r²SCAN+rVV10 predicts that the reaction Si-O + HCl → Si-Cl + H-O of one molecule with one Si-O bond in organosilica glass (SiCOH) with equimolar CH3 and Si (model composition Si22C22O33H66) (at one 1.65 Å bond picked for a low product, with the attacked Si bonded to 3 O and 1 C, and the leaving O to 2 Si at an angle of 128° to the bond, in the product) (remark: the glass is a bond-switching model) has a Bader charge of the attacked Si of 3.07 e, a Bader charge of the leaving O of -1.46 e, a Bader charge of the molecule's Cl of -0.77 e and a Bader charge of the transferred H of 0.64 e.